Calculated properties

As1 Nb1 Se5 in P2$_{1}$/m, No. 11, two-dimensional crystal, layer count 2; r²SCAN (remark: doubtful); density of states within about 0.2 eV of the Fermi energy 0.327 states/eV per atom